Simulation summary

With r2SCAN+rVV10, we obtain for Sc5Si2Te (I4/mcm) a shear modulus of 51 GPa and an E of 127 GPa.
With r²SCAN, we obtain for YInSe₃ (#160) a shear modulus of 16 GPa and an E of 40 GPa.
Calculations on Ga2AlP3 (I-4m2) with r²SCAN yield a shear modulus of 56 GPa and an E of 138 GPa.
Calculations on Th(TeO₃)₂ (#14) with r²SCAN yield a shear modulus of 26 GPa and an E of 66 GPa.
Calculations on Ca₇CoNb₈F₄₈ (#2) with r²SCAN yield a shear modulus of 11 GPa and an E of 21 GPa.
Calculations on Mn₃Ni₅ (#123) with r²SCAN yield a shear modulus of 97 GPa and an E of 245 GPa.
Calculations on ordered Hf₀.₅Ti₀.₅N (#123) with r2SCAN+rVV10 yield a shear modulus of 186 GPa and an E of 459 GPa.
With r²SCAN, we obtain for ErMn6Sn6 (P6/mmm) a shear modulus of 50 GPa and an E of 119 GPa.
With r²SCAN, we obtain for Y₅Ga₂Bi₂ (#64) a shear modulus of 35 GPa and an E of 89 GPa.
With r²SCAN, we obtain for Nb3Ge (P42/n) a shear modulus of 69 GPa and an E of 185 GPa.
With r²SCAN, we obtain for K₂PtIn (#129) a shear modulus of 6 GPa and an E of 16 GPa.
Calculations on DySbTe₃ (#160) with r2SCAN+rVV10 yield a shear modulus of 21 GPa and an E of 51 GPa.